Calculated properties

Within HSE, a (010) slab of SnPb4S3Se2 (No. 8) (8.4 Å thick) is found to have a mean nearest-neighbor separation of 2.713 angstrom, a height difference between the highest and lowest nuclei in the film of 6.770 angstrom and a minimum atomic pair distance r_min of 2.587 angstrom.
NbTaPtTe6 (No. 8) was studied in LDA (remark: doubtful: it includes the strain energy of another functional's geometry), where its formation energy referenced to the C2/m phases of PtNb2Te6 and PtTa2Te6 equals -0.045 meV per atom.
Within HISS+SOC, a (001) slab of HfIn2O5 (No. 63) (5.4 Å thick) is found to have a calculated Eg^dir of 3.727 eV.
Within GGA-PBEsol, CoMn2Fe6 (No. 148) is found to have a net magnetic moment μ of 1.87 μ_B/atom.